Computed values

crystal  symmetry  case  theory  remark  result
Pd₄Au₃ (110)  Immm  film thickness 11.4 Å  r2SCAN+D3(BJ)-ATM  -  N(E) within ~0.2 eV of EF 1.222 states/eV per atom
WMoGe₂Si₂  P4/mmm  neutral Mo vacancy defect, 24-atom host supercell, chemical potentials taken from the elemental phases  LDA  doubtful: it includes the strain energy of another functional's geometry  formation enthalpy 3.1 eV
pyrite-type palladium pernitride (001)  -  film thickness 12.1 Å  vdW-DF-C09  -  computed Eg 0.0 eV
YZr₄N₄ (001)  I4/m  film thickness 4.5 Å  r²SCAN  -  γ_surf 1.5 J/m²
MgInAl  P4/nmm  neutral In vacancy, 54-atom cell, from the pure elements  SevenNet-l3i5 (machine-learned potential)  -  formation enthalpy 0.2 eV
Ba₂HfO₄  I4/mmm  vanadium incorporated on the Hf sublattice, sublattice concentration 1/5  PBEsol  -  computed largest spacing between adjacent energy levels near the Fermi level 1.688 eV; computed HOMO-LUMO gap 0.357 eV
Mg4Zn3  P63/m  (10-11) surface, 7.7 Å film  PBEsol+D3(BJ)  -  N(E) within ~0.2 eV of EF 0.361 states/eV per atom
Gd₂CoAl₄Ge₂ (101)  I4/mmm  film thickness 8.0 Å  HSE06  doubtful: it includes the strain energy of another functional's geometry  γ_surf 1.5 J/m²